With rev-vdW-DF2//r²SCAN+rVV10, we obtain for butanal adsorbed on amorphous SiO2 with 4.1 OH per nm² (coverage 0.69 per nm², intact) (remark: the same calculation in r2SCAN+rVV10 missed its lab check; one small patch, and a learned potential made the glass; the surface is metastable, as it has a lower form; at best metastable, as a reacted form is lower in r2SCAN+rVV10) an adsorption energy (negative if bound) of -1.14 eV.